Simulation summary

- 2H-copper aluminum dioxide (space group P63/mmc): DFT-PBE calculated band gap 1.9 eV
- GeSe, sheet, +2.25% uniaxial strain along a shortest lattice vector, other dimensions held: DFT (LDA) EA 3.7 eV
- SnSi2CGe2 (space group P3m1), at 5 GPa: DFT-r2SCAN electronic DOS in a window of about ±0.4 eV centered on the Fermi energy 0.104 states/eV per atom
- SnPbSTe (space group Pmmn), +1.2% uniaxial strain along [001]: DFT-PBE volume 30 Å^3/atom
- magnesium iridium arsenide (MgIrAs2) (space group R3m), at 3 GPa: DFT-PBE volume 23 Å^3/atom
- CsGaRe2O6 (space group P4/mmm): DFT-PBE (remark: doubtful: it includes the strain energy of another functional's geometry) formation energy from the elements -1.2 eV/atom
- NaCl-type indium(II) selenide: DFT (LDA) bulk modulus K 65 GPa [observed: bulk modulus 51.2 GPa (rock-salt, high-pressure phase, equation of state extrapolated to zero pressure, powder XRD)]
- ordered Cd0.5Zn0.5O (space group P3m1): DFT-r2SCAN lattice parameter a 3.390 angstrom, lattice parameter c 5.649 angstrom, ρ 6.197 g/cc, average nearest-neighbour interatomic distance 2.021 angstrom